Calculated properties

ordered Si0.5Ge0.5 (Imm2) was studied in DFT-PBEsol, where its calculated smallest direct gap equals 0.358 eV. PdNi2 (P-3m1) was studied in DFT-PBE (remark: without LO-TO splitting), where its top optical phonon equals 241 cm⁻¹.